Computed values

1. Ag2SiTe3 [Cmc2_1]: DFT-PBEsol calculated E_g 0.45 eV